[rev-vdW-DF2] lead(II) oxide (PbO) (Pmn21), -0.8% biaxial strain parallel to (010): strain-induced change in total energy = 0.767 meV per atom, half-trace of the in-plane stress tensor (compression negative) = -0.599 GPa